Calculated properties

TiTeSe (P21/m)
functional: r2SCAN+rVV10
wavelength of the dip in R(λ): 530 nm
dip reflectance: 30 %

Al8Sr (I4/mmm)
functional: DFT (r2SCAN)
wavelength of the dip in R(λ): 680 nm
dip reflectance: 78 %

La4SbAs3 (Pmmm)
functional: r2SCAN+rVV10
wavelength of the dip in R(λ): 530 nm
dip reflectance: 32 %

ordered Sr0.5Ca0.5Au2 (Immm)
functional: DFT (r2SCAN)
wavelength of the dip in R(λ): 400 nm
dip reflectance: 36 %

Ga2LaPt2 (I4/mmm)
functional: DFT (r2SCAN)
wavelength of the dip in R(λ): 480 nm
dip reflectance: 39 %

CaGa2Si2Sr (P63/mmc)
functional: DFT (r2SCAN)
wavelength of the dip in R(λ): 410 nm
dip reflectance: 39 %

Sc4Ru2PdIn (R-3m)
functional: DFT (r2SCAN)
wavelength of the dip in R(λ): 440 nm
dip reflectance: 41 %

La4O2Se3 (C2/m)
functional: DFT (r2SCAN)
wavelength of the dip in R(λ): 600 nm
dip reflectance: 10 %